DFT results

DFT-r2SCAN predicts that Y₃Rh₂Sn in P4/mmm, #123 has a shear modulus of 31.2 GPa, a Young modulus of 83.9 GPa, a Poisson's coefficient ν of 0.34, a crystal density of 7.38 g cm⁻³, a bulk modulus of 89.7 GPa and a universal anisotropy index A^U of 0.09.
DFT-r2SCAN predicts that CaMg₄S₅ in C2/m, #12 has an EFG tensor eigenvalue Vzz for Ca of 0.46 ×10²¹ V/m², a quadrupole asymmetry parameter for calcium of 0.49, an absolute value of eQV_zz/h at the calcium nucleus of 0.453 MHz and a highest ν_NQR(Ca) of 0.095 MHz.